Computed values

* amorphous InGaZnO4 of low density (5.24 g/cm³), O atom (bonded to 1 Ga and 2 Zn at 1.84 to 1.90 Å), defect-free, quenched sample 5: r2SCAN with semicore states (remark: such values missed their lab check; a learned potential made the glass) quadrupole coupling C_Q of ¹⁷O 4.73 MHz